Relaxed structures from a DFT study of Si on O's site in MgZnO2 (Pmc21)

They can include metastable forms and reference structures, such as a clean host or a free molecule. Learned potentials proposed many of the starting structures, and made any amorphous part.

A periodic cell (Mg16O31SiZn16, charge +2), relaxed in r2SCAN with forces of up to 0.14 eV/Å left:
64
Lattice="-6.5291 5.614 5.1527 -6.5291 5.614 -5.1527 -6.5291 -5.614 5.1527" pbc="T T T"
Mg -9.782 4.62 -2.542
O -4.766 3.723 -2.008
O -9.909 6.53 -2.022
O -8.252 3.583 -1.95
Mg -6.551 4.412 -1.816
Mg -6.429 0.97 -0.004
Mg -9.722 1.096 -0.024
Zn -11.201 3.578 0.043
Zn -8.391 3.661 0.041
Zn -4.641 3.703 -0.04
Mg -9.894 6.65 -0.043
Zn -11.411 9.49 -0.001
Mg -12.995 6.534 0.062
O -6.465 4.603 0.232
Mg -3.246 0.985 0.275
O -13.09 10.628 0.543
O -12.89 4.639 0.579
O -11.438 7.612 0.626
O -8.018 1.858 0.66
O -4.857 1.916 0.653
O -9.669 4.933 0.711
Si -13.04 0.882 1.408
Zn -11.104 2.114 2.037
Mg -6.42 4.481 2.197
Mg -9.773 -0.824 2.547
Mg -12.939 4.639 2.545
Mg -6.479 -0.9 2.618
Zn -4.991 1.908 2.636
Zn -8.127 1.951 2.638
Mg -9.745 4.71 2.632
Zn -14.65 7.356 2.603
Zn -11.298 7.458 2.607
O -13.542 0.643 2.983
O -8.148 -1.807 3.14
O -9.787 1.046 3.135
O -4.872 3.803 3.145
O -4.896 -1.865 3.192
Zn -14.886 2.029 3.154
O -11.334 3.749 3.18
O -14.634 3.879 3.159
O -16.34 6.524 3.183
O -12.932 6.517 3.173
O -6.556 0.96 3.256
O -7.997 3.972 3.304
O -9.509 6.565 3.397
Mg -7.578 5.908 4.108
Zn -7.948 -1.896 5.119
Mg -9.771 0.941 5.099
Zn -11.376 3.715 5.139
Zn -14.644 4.021 5.166
Zn -8.173 3.603 5.331
Mg -13.074 0.981 5.465
O -14.751 2.028 5.462
O -7.814 -3.986 5.698
O -9.617 -0.957 5.726
O -11.367 1.851 5.711
O -16.329 4.834 5.735
O -8.123 1.775 5.771
O -12.957 4.733 5.794
O -9.715 4.693 5.784
Zn -14.787 2.092 7.445
Mg -9.759 -0.912 7.7
O -13.147 0.852 7.666
Zn -11.391 1.906 7.716

A periodic cell (Mg16O31SiZn16, charge +4), relaxed in r2SCAN with forces of up to 0.22 eV/Å left:
64
Lattice="-6.5291 5.614 5.1527 -6.5291 5.614 -5.1527 -6.5291 -5.614 5.1527" pbc="T T T"
O -6.386 5.195 -4.716
Mg -9.797 4.609 -2.551
Mg -6.483 4.649 -2.054
O -8.162 3.732 -2.03
O -4.778 3.761 -2.033
O -9.781 6.489 -2.003
Zn -8.28 3.72 -0.06
Zn -4.704 3.709 -0.079
Mg -9.754 0.981 -0.015
Mg -9.882 6.495 -0.02
Zn -11.389 9.414 0.01
Mg -6.512 1.018 0.069
Zn -11.507 3.536 0.08
Mg -12.977 6.562 0.059
Mg -3.259 1.044 0.196
O -6.489 4.679 0.178
O -9.871 4.625 0.622
O -13 4.677 0.629
O -11.383 7.541 0.643
O -8.178 1.919 0.675
O -4.886 1.929 0.665
Si -12.843 1.169 0.977
Mg -6.387 4.421 2.184
Mg -9.732 -0.873 2.562
Mg -16.286 4.67 2.626
Mg -13.01 4.723 2.596
Mg -9.775 4.691 2.575
Zn -14.619 7.448 2.649
Zn -11.349 7.486 2.623
Mg -6.478 -0.914 2.668
O -12.989 1.037 2.674
Zn -8.085 1.916 2.652
Zn -4.882 1.878 2.652
Zn -14.758 1.96 3.133
O -4.887 -1.931 3.235
O -8.133 -1.828 3.162
O -6.496 0.962 3.249
Zn -11.259 1.999 3.174
O -14.626 3.833 3.201
O -4.869 3.765 3.177
O -11.384 3.868 3.244
O -16.323 6.563 3.183
O -9.694 0.956 3.266
O -8.025 3.952 3.271
O -9.521 6.536 3.318
O -12.967 6.571 3.251
Mg -7.613 5.847 4.041
Zn -8.058 -1.86 5.138
Zn -14.649 3.937 5.185
Zn -11.411 3.892 5.238
Mg -9.691 0.873 5.253
Zn -8.298 3.564 5.254
O -14.744 1.916 5.462
O -7.809 -3.905 5.555
Mg -13.039 1 5.634
O -11.336 1.918 5.568
O -9.692 -0.995 5.81
O -8.082 1.807 5.815
O -16.317 4.776 5.762
O -9.698 4.754 5.776
O -13.022 4.765 5.855
Zn -14.804 2.1 7.45
O -13.11 0.827 7.654
Zn -11.394 1.87 7.701

A periodic cell (Mg16O31SiZn16, charge -1, atomic moments summing to 0.5 μB), relaxed in r2SCAN with forces of up to 0.13 eV/Å left:
64
Lattice="-6.5291 5.614 5.1527 -6.5291 5.614 -5.1527 -6.5291 -5.614 5.1527" pbc="T T T"
Mg -9.749 4.717 -2.603
Mg -6.526 4.706 -2.575
O -4.894 3.755 -2.057
O -8.159 3.767 -1.992
O -9.76 6.593 -2.026
Mg -9.506 0.7 -0.243
Zn -4.897 3.739 -0.079
Zn -11.425 4.029 -0.113
Mg -9.765 6.683 -0.068
Mg -6.473 0.965 -0.022
Mg -3.322 0.966 -0.022
Zn -8.229 3.732 -0.009
Zn -11.426 9.441 0.019
O -8.121 1.827 0.544
O -11.425 7.517 0.531
Si -11.426 1.919 0.595
O -4.897 1.884 0.584
O -6.531 4.593 0.572
O -13.118 4.866 0.577
O -9.732 4.865 0.577
O -13.159 10.194 0.595
Zn -14.568 1.83 2.536
Zn -8.283 1.83 2.536
Mg -6.549 4.531 2.502
Mg -13.007 4.661 2.541
Mg -9.844 4.661 2.542
Zn -14.618 7.529 2.543
Zn -11.426 7.487 2.509
Mg -9.793 -0.906 2.577
Mg -6.574 -0.896 2.551
Zn -4.897 1.865 2.563
Zn -11.425 1.866 2.853
O -4.897 -1.717 3.025
O -16.201 6.425 2.974
O -6.562 0.98 3.128
O -14.635 3.725 3.109
O -8.216 3.724 3.109
O -8.162 -1.848 3.161
O -4.896 3.746 3.173
O -13.03 6.543 3.173
O -9.82 6.543 3.173
O -11.425 3.832 3.348
O -13.098 0.874 3.397
O -9.752 0.875 3.398
Mg -6.818 -4.915 4.907
Zn -8.091 -1.882 5.143
Mg -6.556 1.069 5.086
Zn -14.587 3.69 5.089
Zn -8.264 3.689 5.089
Zn -11.425 3.731 5.306
Mg -13.053 0.908 5.362
Mg -9.798 0.906 5.363
O -8.202 -3.787 5.697
O -9.79 -1.023 5.725
O -14.684 1.885 5.742
O -8.168 1.885 5.743
O -16.221 4.58 5.747
O -13.079 4.739 5.754
O -9.77 4.741 5.754
O -11.425 1.857 5.895
Mg -9.773 -1.082 7.655
Zn -14.763 1.916 7.694
Zn -11.425 1.872 8.013
O -13.179 0.811 8.124

A periodic cell (Mg16O31SiZn16, charge +1, atomic moments summing to 0.5 μB), relaxed in r2SCAN with forces of up to 0.24 eV/Å left:
64
Lattice="-6.5291 5.614 5.1527 -6.5291 5.614 -5.1527 -6.5291 -5.614 5.1527" pbc="T T T"
Mg -6.554 4.593 -2.53
O -8.23 3.738 -1.965
O -4.917 3.712 -1.952
O -9.785 6.468 -1.933
Zn -12.126 3.716 -0.6
Mg -6.452 0.952 -0.098
Zn -8.079 3.681 0.011
Zn -4.93 3.713 0.034
Zn -11.4 9.343 0.045
Mg -13.085 0.907 0.073
Mg -9.705 0.913 0.103
Mg -3.269 1.034 0.052
Mg -9.789 6.487 0.055
O -13.317 4.834 0.519
O -8.035 1.805 0.58
O -4.9 1.846 0.643
O -6.529 4.672 0.647
O -11.418 7.435 0.573
O -13.048 10.271 0.664
O -9.616 4.668 0.92
Si -10.7 3.33 1.071
Mg -6.714 -0.802 2.349
Zn -11.355 1.399 2.373
Mg -3.273 -0.952 2.489
Mg -13.111 4.663 2.468
Zn -11.426 7.471 2.544
Mg -9.785 -1.066 2.616
Zn -14.665 1.825 2.628
Zn -8.202 1.877 2.567
Zn -4.887 1.857 2.631
O -11.355 3.74 2.609
Mg -16.335 4.642 2.626
Mg -6.502 4.616 2.613
Zn -14.719 7.447 2.626
O -5.042 -1.799 2.681
Mg -9.685 4.76 2.999
O -14.69 3.72 3.129
O -13.046 6.515 3.115
O -8.102 -1.896 3.175
O -13.041 0.851 3.214
O -6.546 0.946 3.161
O -4.881 3.729 3.224
O -9.698 0.778 3.263
O -8.098 3.709 3.255
O -16.353 6.517 3.284
O -9.775 6.653 3.255
Mg -6.588 1.045 5.122
Zn -14.725 3.654 5.087
Zn -8.302 -1.897 5.177
Mg -13.05 0.904 5.166
Mg -9.774 0.896 5.191
Zn -8.109 3.704 5.217
Zn -11.477 3.674 5.53
O -13.102 4.689 5.556
O -9.815 4.704 5.574
O -14.679 1.807 5.748
O -11.418 1.784 5.742
O -8.157 -3.764 5.795
O -9.874 -0.949 5.823
O -8.216 1.878 5.814
O -16.277 4.64 5.799
Zn -11.427 1.785 7.743
Zn -14.635 1.853 7.726
O -13.044 0.878 8.403

A periodic cell (Mg16O31SiZn16, charge +3, atomic moments summing to 0.6 μB), relaxed in r2SCAN with forces of up to 0.12 eV/Å left:
64
Lattice="-6.5291 5.614 5.1527 -6.5291 5.614 -5.1527 -6.5291 -5.614 5.1527" pbc="T T T"
Mg -9.792 4.604 -2.562
O -8.226 3.628 -1.976
O -4.762 3.732 -2.004
O -9.868 6.495 -2.004
Mg -6.526 4.476 -1.857
Mg -9.727 1.027 -0.002
Mg -6.457 0.987 0.028
Zn -8.333 3.678 0.005
Zn -4.654 3.706 -0.04
Mg -9.884 6.584 -0.023
Zn -11.393 9.442 0
Zn -11.3 3.663 0.058
Mg -12.998 6.545 0.066
Mg -3.256 1.003 0.242
O -6.477 4.625 0.218
O -13.058 10.654 0.511
O -12.932 4.655 0.613
O -11.418 7.572 0.636
O -8.083 1.876 0.673
O -4.866 1.923 0.668
O -9.736 4.812 0.699
Si -13.014 0.924 1.287
Zn -11.129 2.092 2.18
Mg -6.396 4.468 2.192
Mg -6.471 -0.907 2.621
Mg -9.757 -0.838 2.561
Mg -16.283 4.702 2.564
Mg -12.961 4.663 2.58
Mg -9.745 4.713 2.642
Zn -14.649 7.374 2.615
Zn -11.32 7.47 2.618
Zn -8.1 1.948 2.656
Zn -4.943 1.897 2.654
O -13.367 0.754 2.904
O -9.777 1.044 3.143
O -4.893 -1.889 3.229
O -8.135 -1.807 3.151
Zn -14.858 2.002 3.174
O -11.338 3.757 3.174
O -4.861 3.792 3.157
O -14.636 3.861 3.172
O -16.338 6.536 3.212
O -12.947 6.534 3.207
O -6.53 0.956 3.255
O -7.993 3.97 3.29
O -9.506 6.563 3.368
Mg -7.587 5.895 4.074
Zn -7.992 -1.873 5.129
Mg -9.76 0.948 5.116
Zn -11.376 3.739 5.144
Zn -14.636 3.974 5.171
Zn -8.187 3.607 5.315
Mg -13.036 0.994 5.504
O -14.743 1.971 5.461
O -7.801 -3.966 5.647
O -9.64 -0.942 5.741
O -11.342 1.882 5.719
O -8.117 1.791 5.78
O -12.963 4.733 5.799
O -9.709 4.713 5.765
O -16.318 4.789 5.753
Zn -14.78 2.106 7.442
O -13.139 0.845 7.654
Zn -11.394 1.888 7.721

A periodic cell (Mg16O31SiZn16, charge +3, atomic moments summing to 0.6 μB), relaxed in r2SCAN with forces of up to 0.10 eV/Å left:
64
Lattice="-6.5291 5.614 5.1527 -6.5291 5.614 -5.1527 -6.5291 -5.614 5.1527" pbc="T T T"
O -6.583 4.861 -4.198
Si -6.779 5.469 -2.578
Mg -9.792 4.769 -2.495
O -4.996 3.663 -2.078
O -7.822 4.219 -2.046
O -9.905 6.644 -1.933
Zn -4.933 3.821 -0.08
Mg -6.552 1.026 -0.018
Zn -11.465 3.787 0.022
Zn -8.132 3.852 -0.002
Mg -9.869 6.655 0.026
Zn -11.273 9.411 -0.037
Mg -9.856 1.002 0.07
Mg -3.272 0.985 0.069
O -4.916 1.936 0.527
O -8.2 1.962 0.489
O -9.802 4.75 0.549
O -11.486 1.906 0.642
O -13.083 4.758 0.621
O -6.522 4.75 0.63
O -11.571 7.611 0.732
Mg -13.081 8.591 1.947
Mg -6.547 -0.952 2.54
Zn -8.162 1.867 2.497
Zn -4.984 1.887 2.508
Mg -9.798 4.571 2.52
Mg -9.86 -0.932 2.619
Zn -11.431 1.798 2.613
Zn -14.769 1.9 2.554
Mg -13.046 4.636 2.579
Mg -6.565 4.67 2.585
Zn -14.883 6.905 2.6
Zn -11.138 7.374 2.735
O -6.574 0.923 3.137
O -14.732 3.788 3.144
O -13.065 6.667 3.106
O -8.197 -1.833 3.158
O -4.878 -1.821 3.189
O -9.758 0.956 3.196
O -11.44 3.691 3.167
O -8.16 3.727 3.195
O -4.994 3.736 3.223
O -16.511 6.42 3.253
O -9.665 6.386 3.254
Mg -6.572 -4.536 5.101
Zn -8.185 -1.795 5.141
Mg -6.536 0.949 5.075
Mg -9.779 1.037 5.149
Zn -14.703 3.808 5.147
Zn -8.35 3.833 5.091
Zn -11.447 3.814 5.16
Mg -13.067 1.026 5.42
O -8.198 -3.665 5.715
O -9.828 -0.837 5.73
O -14.744 1.922 5.75
O -11.403 1.933 5.75
O -13.076 4.763 5.708
O -9.832 4.744 5.849
O -16.32 4.756 5.807
O -8.055 2.015 5.928
Mg -9.909 -1.057 7.682
Zn -11.461 1.947 7.74
Zn -14.696 1.921 7.754
O -13.069 0.934 8.301

A periodic cell (Mg16O31SiZn16, charge +2), relaxed in r2SCAN with forces of up to 0.11 eV/Å left:
64
Lattice="-6.5291 5.614 5.1527 -6.5291 5.614 -5.1527 -6.5291 -5.614 5.1527" pbc="T T T"
Mg -6.47 4.58 -2.662
O -9.647 6.6 -2.07
O -4.839 3.746 -1.985
O -8.123 3.851 -1.983
Mg -3.391 0.882 -0.068
Zn -11.488 3.913 -0.077
Mg -9.745 6.592 -0.078
Zn -8.169 3.748 -0.004
Zn -4.875 3.708 0.02
Mg -12.994 6.625 -0.046
Zn -11.423 9.367 0.047
Mg -9.864 1.008 0.068
Mg -6.574 0.952 0.064
O -9.821 4.7 0.535
O -13.071 10.398 0.548
O -4.935 1.846 0.596
O -8.223 1.874 0.634
O -6.529 4.63 0.632
O -13.117 4.757 0.59
O -11.365 7.484 0.574
O -11.605 1.941 0.68
Si -12.322 2.162 2.212
Zn -14.691 2.053 2.339
Mg -6.511 -0.955 2.53
Mg -3.224 -0.9 2.524
Mg -9.864 4.546 2.491
Zn -11.45 7.456 2.545
Mg -9.692 -1.021 2.563
Zn -8.131 1.823 2.618
Zn -4.825 1.869 2.562
Mg -6.575 4.494 2.606
Mg -13.226 4.766 2.563
Mg -16.431 4.694 2.685
Zn -14.631 7.561 2.707
O -11.605 3.543 2.947
O -8.086 -1.917 3.133
O -4.861 -1.831 3.128
O -6.45 0.907 3.143
O -9.899 6.389 3.129
O -8.246 3.704 3.181
O -4.943 3.716 3.23
O -14.805 3.861 3.216
O -16.327 6.604 3.223
O -13.05 6.561 3.255
O -9.46 0.697 3.504
Zn -11.342 0.799 3.745
Mg -6.658 -4.658 4.917
Zn -8.211 -1.833 5.11
Zn -11.468 3.675 5.126
Zn -14.735 3.75 5.157
Zn -8.174 3.76 5.159
O -8.299 -3.764 5.432
Mg -9.495 0.899 5.471
O -11.324 1.746 5.647
O -13.043 4.647 5.706
O -9.867 4.623 5.699
O -14.727 1.896 5.793
O -16.351 4.76 5.78
O -9.814 -0.964 5.881
Mg -13.1 0.931 5.925
O -7.982 1.957 5.886
Zn -14.891 1.858 7.799
Zn -11.345 1.942 7.752
O -13.04 0.889 8.06

A periodic cell (Mg16O31SiZn16, charge +1, atomic moments summing to 0.5 μB), relaxed in r2SCAN with forces of up to 0.13 eV/Å left:
64
Lattice="-6.5291 5.614 5.1527 -6.5291 5.614 -5.1527 -6.5291 -5.614 5.1527" pbc="T T T"
Mg -6.439 4.438 -2.662
Mg -9.748 4.641 -2.568
O -4.815 3.64 -1.989
O -8.115 3.71 -2.015
O -9.803 6.514 -1.995
Mg -9.625 0.868 -0.069
Mg -6.468 0.922 -0.028
Mg -13.049 0.952 0.036
Zn -4.92 3.729 -0.001
Zn -8.078 3.754 -0.023
Zn -11.39 3.909 0.008
Mg -9.775 6.582 -0.022
Mg -3.249 0.907 0.124
Zn -11.333 9.299 0.051
O -11.303 1.893 0.22
O -8.081 1.859 0.531
O -13.037 10.285 0.538
O -4.877 1.85 0.599
O -13.053 4.698 0.606
O -9.709 4.715 0.583
O -11.434 7.426 0.611
O -6.503 4.589 0.826
Zn -11.097 1.895 2.203
Mg -6.515 -0.94 2.547
Zn -8.01 1.889 2.51
Zn -14.646 7.438 2.541
Mg -9.766 -0.944 2.591
Zn -4.878 1.859 2.57
Mg -13.031 4.623 2.561
Mg -9.698 4.681 2.553
Zn -11.383 7.37 2.593
Zn -14.707 1.917 2.723
Mg -6.474 4.518 2.802
O -11.328 3.765 3.028
O -4.882 -1.808 3.148
O -9.59 0.939 3.07
O -16.29 6.509 3.112
O -8.123 -1.797 3.249
O -6.465 0.907 3.185
O -8.153 3.717 3.213
O -4.802 3.707 3.234
O -14.72 3.847 3.165
O -13.043 6.491 3.166
O -9.788 6.466 3.318
Si -12.67 1.173 3.61
Mg -9.826 0.944 5.013
Zn -11.429 3.754 5.006
Mg -6.553 0.951 5.145
O -11.767 1.672 5.067
Zn -14.67 3.7 5.143
Zn -8.164 -1.863 5.225
Zn -8.189 3.705 5.175
O -9.825 -0.892 5.702
O -8.22 1.826 5.722
O -13.02 4.647 5.721
O -8.13 -3.768 5.822
O -9.833 4.604 5.772
O -16.283 4.683 5.781
O -14.829 1.926 5.972
Mg -13.218 0.895 6.135
Mg -9.807 -0.951 7.659
Zn -14.877 1.988 7.943
O -13.055 0.918 8.195
Zn -11.358 1.92 8.3

A periodic cell (Mg16O31SiZn16, charge +4), relaxed in r2SCAN with forces of up to 0.13 eV/Å left:
64
Lattice="-6.5291 5.614 5.1527 -6.5291 5.614 -5.1527 -6.5291 -5.614 5.1527" pbc="T T T"
Mg -9.698 4.7 -2.553
O -7.916 3.904 -2.055
O -5.036 3.82 -2.031
O -9.787 6.572 -1.938
Zn -6.369 5.393 -1.688
Zn -11.246 9.436 -0.208
Mg -6.515 0.984 0.008
Zn -11.434 3.837 0.022
Zn -8.162 3.822 0.002
Mg -13.054 6.58 0.02
Mg -9.856 6.66 0.048
Mg -9.787 0.983 0.092
Mg -3.244 0.959 0.062
Zn -4.828 3.772 0.057
O -13.027 10.275 0.264
O -6.497 4.837 0.447
O -8.155 1.932 0.535
O -4.878 1.899 0.557
O -9.803 4.747 0.582
O -13.035 4.725 0.654
O -11.533 7.655 0.724
O -11.458 1.844 0.906
Mg -13.013 8.989 1.72
Zn -4.917 1.842 2.543
Zn -8.09 1.891 2.493
Zn -14.839 1.986 2.531
Mg -9.817 4.608 2.525
Mg -9.859 -0.93 2.599
Mg -6.521 -0.945 2.585
Si -11.462 1.801 2.594
Mg -6.519 4.636 2.636
Mg -13.06 4.65 2.609
Zn -11.311 7.406 2.74
Zn -14.754 7.434 2.759
O -4.84 3.747 3.014
O -10.017 1.097 3.107
O -11.457 3.41 3.079
O -8.191 3.733 3.054
O -8.201 -1.776 3.199
O -4.841 -1.803 3.225
O -6.561 0.933 3.2
O -14.694 3.782 3.177
O -9.767 6.435 3.25
O -13.034 6.557 3.178
O -16.351 6.54 3.29
Zn -8.274 3.84 4.988
Mg -6.528 -4.657 5.078
Zn -8.127 -1.824 5.175
Mg -9.718 1.083 5.192
Zn -14.699 3.806 5.17
Zn -11.435 3.775 5.235
O -8.114 -3.735 5.747
O -9.75 -0.809 5.689
O -13.041 4.72 5.744
O -11.338 1.934 5.81
O -14.785 1.961 5.824
O -9.811 4.706 5.77
O -16.314 4.752 5.803
Mg -13.072 1.132 5.94
O -8.052 2.034 5.882
Mg -9.763 -0.896 7.666
Zn -14.82 1.976 7.825
Zn -11.316 1.977 7.8
O -13.051 0.995 8.143

A periodic cell (Mg16O31SiZn16, charge +1, atomic moments summing to 0.5 μB), relaxed in r2SCAN with forces of up to 0.15 eV/Å left:
64
Lattice="-6.5291 5.614 5.1527 -6.5291 5.614 -5.1527 -6.5291 -5.614 5.1527" pbc="T T T"
Mg -6.485 4.589 -2.603
O -9.639 6.619 -2.082
O -4.834 3.675 -2.03
O -8.149 3.814 -1.981
Mg -3.385 0.916 -0.062
Zn -11.485 3.96 -0.098
Mg -9.724 6.608 -0.096
Zn -8.173 3.739 0.001
Zn -4.91 3.76 -0.007
Mg -9.872 0.999 0.063
Mg -6.578 0.968 0.055
Zn -11.421 9.357 0.077
O -9.812 4.723 0.528
O -8.239 1.858 0.639
O -4.941 1.875 0.577
O -11.583 2.008 0.606
O -13.132 4.778 0.561
O -11.371 7.459 0.555
O -13.069 10.398 0.578
O -6.573 4.551 0.75
Si -12.197 2.202 2.203
Zn -14.58 2.021 2.37
Mg -6.514 -0.941 2.524
Mg -3.219 -0.881 2.528
Zn -4.822 1.876 2.548
Mg -9.844 4.576 2.484
Mg -13.242 4.762 2.533
Zn -11.456 7.414 2.53
Mg -9.691 -1.061 2.564
Zn -8.171 1.803 2.627
Mg -6.589 4.481 2.688
Mg -16.433 4.67 2.694
Zn -14.672 7.535 2.699
O -11.592 3.66 2.917
O -8.07 -1.927 3.132
O -4.861 -1.807 3.112
O -6.456 0.922 3.128
O -9.876 6.401 3.135
O -8.272 3.683 3.217
O -14.8 3.856 3.22
O -16.358 6.583 3.227
O -13.076 6.551 3.244
O -4.941 3.706 3.266
O -9.449 0.637 3.516
Zn -11.394 0.711 3.707
Mg -6.643 -4.64 4.955
Zn -8.222 -1.838 5.112
Mg -6.49 1.024 5.088
Zn -11.46 3.706 5.093
Zn -14.71 3.741 5.153
Zn -8.19 3.774 5.192
O -8.286 -3.758 5.446
Mg -9.546 0.895 5.452
O -11.327 1.809 5.677
O -13.04 4.669 5.705
O -9.869 4.66 5.707
Mg -13.069 0.869 5.85
O -14.695 1.883 5.792
O -16.341 4.75 5.782
O -9.811 -0.973 5.899
O -8.017 1.95 5.878
Zn -11.362 1.956 7.741
Zn -14.851 1.845 7.792
O -13.035 0.873 8.083

A periodic cell (Mg16O31SiZn16, charge +2), relaxed in r2SCAN with forces of up to 0.20 eV/Å left:
64
Lattice="-6.5291 5.614 5.1527 -6.5291 5.614 -5.1527 -6.5291 -5.614 5.1527" pbc="T T T"
Mg -9.726 4.68 -2.524
O -8.185 3.541 -2.044
O -5.001 3.782 -2.014
O -9.993 6.545 -1.904
Zn -8.092 3.836 -0.099
Zn -11.338 9.475 -0.059
Mg -9.711 0.982 -0.005
Mg -6.487 0.984 -0.036
Zn -4.934 3.831 -0.011
Zn -11.374 3.878 -0.043
Mg -13.057 6.575 0.014
Mg -13.021 1.046 0.065
Mg -3.223 0.999 0.119
Mg -9.89 6.676 0.055
O -8.103 1.924 0.522
O -4.885 1.935 0.546
O -13.018 4.708 0.629
O -9.754 4.775 0.588
O -6.528 4.767 0.663
O -13.039 10.386 0.673
O -11.252 1.978 0.786
O -11.559 7.648 0.761
Mg -13.092 8.954 1.999
Si -11.209 1.849 2.486
Zn -4.981 1.899 2.533
Zn -8 1.988 2.471
Mg -9.725 4.658 2.537
Mg -9.855 -0.904 2.624
Mg -6.533 -0.935 2.567
Mg -13.051 4.574 2.585
Mg -6.502 4.74 2.625
Zn -14.84 7.245 2.669
Zn -11.255 7.39 2.745
Zn -12.934 0.286 2.848
Zn -14.787 1.76 2.757
O -11.335 3.457 3.028
O -9.776 1.185 3.085
O -13.018 6.504 3.133
O -4.886 -1.851 3.16
O -8.198 -1.773 3.206
O -6.569 0.921 3.204
O -14.711 3.727 3.178
O -8.117 3.802 3.174
O -4.911 3.764 3.163
O -16.453 6.42 3.216
O -9.715 6.457 3.301
Zn -8.215 3.869 5.101
Zn -8.146 -1.84 5.19
Mg -9.753 1.073 5.167
Zn -14.722 3.799 5.169
Zn -11.42 3.759 5.229
Mg -13.199 1.037 5.375
O -9.787 -0.82 5.676
O -11.454 1.878 5.72
O -13.04 4.718 5.714
O -8.122 -3.694 5.843
O -8.089 1.981 5.82
O -9.821 4.719 5.786
O -16.314 4.781 5.822
O -14.811 1.968 5.876
Mg -9.811 -1.02 7.654
Zn -11.431 1.908 7.724
Zn -14.697 1.947 7.852
O -13.043 0.995 8.404

A periodic cell (Mg16O31SiZn16, charge +6), relaxed in r2SCAN with forces of up to 0.45 eV/Å left:
64
Lattice="-6.5291 5.614 5.1527 -6.5291 5.614 -5.1527 -6.5291 -5.614 5.1527" pbc="T T T"
Mg -9.659 4.723 -2.56
O -5.181 4.007 -2.192
O -7.744 3.994 -2.132
O -9.712 6.555 -1.893
Si -6.444 4.818 -1.528
Zn -11.12 9.397 -0.335
Mg -9.782 0.994 -0.053
Mg -6.425 0.937 0.008
Zn -11.406 3.788 0.017
Mg -12.998 6.55 0.036
Mg -3.155 0.99 0.066
O -6.463 4.688 0.127
Mg -9.795 6.678 0.061
Zn -8.283 3.782 0.417
O -8.107 1.883 0.492
O -11.387 1.858 0.633
O -4.829 1.868 0.585
Zn -4.682 3.744 0.573
O -9.823 4.81 0.631
O -12.999 4.727 0.652
O -11.471 7.706 0.711
Mg -12.97 8.974 1.406
Mg -9.837 -1.219 2.434
Zn -7.738 1.946 2.398
Zn -11.749 2.076 2.481
Mg -6.473 -0.967 2.631
Zn -4.789 1.734 2.571
Zn -14.719 1.922 2.599
Mg -16.131 4.679 2.6
Mg -13.015 4.719 2.602
Mg -9.844 4.717 2.583
Zn -11.287 7.343 2.701
O -8.181 3.724 2.903
O -4.781 3.739 2.855
Zn -14.607 7.543 2.889
Mg -6.476 4.696 3.044
O -16.254 6.61 3.061
O -8.184 -1.777 3.203
O -4.764 -1.772 3.218
O -6.457 0.916 3.243
O -14.573 3.749 3.215
O -11.41 3.767 3.218
O -12.973 6.61 3.199
O -9.691 6.555 3.255
O -12.979 0.815 3.362
Zn -8.367 3.787 4.885
Mg -6.485 -4.622 5.078
O -6.465 4.616 5.095
Zn -8.065 -1.85 5.176
Zn -14.56 3.794 5.181
Zn -11.398 3.827 5.211
Mg -13.012 1.149 5.494
O -16.26 4.76 5.699
O -8.049 -3.727 5.805
O -9.653 -0.796 5.765
O -14.717 1.954 5.811
O -11.314 1.962 5.782
O -13 4.743 5.829
O -9.734 4.733 5.779
Mg -9.623 1.12 5.857
O -7.925 2.111 5.921
Zn -14.663 1.957 7.778
Zn -11.41 2.029 7.784
O -13.002 1.006 8.186

A periodic cell (Mg16O31SiZn16, atomic moments summing to 1 μB), relaxed in r2SCAN with forces of up to 0.31 eV/Å left:
64
Lattice="-6.5291 5.614 5.1527 -6.5291 5.614 -5.1527 -6.5291 -5.614 5.1527" pbc="T T T"
Mg -6.579 4.357 -2.811
Mg -9.762 4.67 -2.57
O -8.201 3.575 -2.073
O -4.908 3.685 -2.039
O -9.985 6.531 -2.027
Mg -6.503 0.942 -0.08
Zn -8.006 3.848 -0.101
Mg -9.702 6.616 -0.075
Mg -9.683 0.948 0.011
Mg -3.328 0.933 0.019
Zn -4.996 3.821 -0.028
Zn -11.35 3.887 0
Zn -11.296 9.309 0.007
Mg -13.051 0.999 0.123
O -13.04 10.252 0.379
O -8.086 1.913 0.504
O -4.931 1.904 0.532
O -9.687 4.741 0.533
O -13.025 4.679 0.612
O -11.4 7.435 0.571
O -11.256 1.952 0.767
O -6.518 4.62 0.934
Mg -6.531 -0.936 2.527
Zn -14.88 1.825 2.472
Si -11.283 1.91 2.493
Zn -4.999 1.901 2.508
Zn -8.034 1.972 2.452
Mg -9.679 4.699 2.481
Zn -14.689 7.314 2.539
Zn -11.404 7.405 2.547
Mg -9.856 -0.899 2.578
Mg -13.041 4.52 2.565
Mg -6.498 4.632 2.912
O -9.832 1.159 2.999
O -11.246 3.562 2.968
O -14.747 3.753 3.113
O -13.022 6.405 3.119
O -4.902 -1.803 3.206
O -8.195 -1.707 3.194
O -6.58 0.914 3.163
O -8.184 3.741 3.209
O -4.831 3.719 3.203
O -16.33 6.471 3.236
O -9.823 6.47 3.229
Zn -13.029 0.925 3.437
Mg -6.511 0.935 5.13
Mg -9.864 0.999 5.095
Zn -14.671 3.691 5.106
Zn -11.434 3.675 5.147
Zn -8.178 -1.783 5.167
Zn -8.247 3.684 5.16
O -8.227 -3.696 5.598
O -9.842 -0.857 5.681
O -8.178 1.795 5.699
O -13.026 4.683 5.688
O -16.274 4.724 5.782
O -9.837 4.668 5.75
O -11.361 1.906 5.93
Mg -13.098 0.962 5.968
O -14.784 1.955 5.999
Mg -9.826 -0.954 7.66
Zn -11.317 1.947 7.888
Zn -14.814 1.994 7.972
O -13.045 1.001 8.334
